Calculated properties

Formula	Space group	Case	Functional	Result
AlBN2	P-3m1	-	rev-vdW-DF2	a 2.875 Å; lattice constant c 13.85 Å; mass per unit volume 2.205 g/cm^3; average nearest-neighbor distance 1.660 Å
Al3Zr4C6	P63/mmc	under 10 GPa	r2SCAN meta-GGA	a 3.302 Å; lattice constant c 32.50 Å; mass per unit volume 5.603 g/cm^3; average nearest-neighbor distance 2.138 Å; minimum first-shell distance around C 1.907 Å; largest C–ligand distance in the first coordination shell 2.365 Å